Compound & Symmetry & Theory & Volume per atom [Å3/atom] \\
\hline
LiNaS2Zn & P3m1 & MACE-MPA-0 (machine-learned potential) & 18.8 \\
CdCu3Te6Zn2 & P3m1 & r²SCAN & 27.7 \\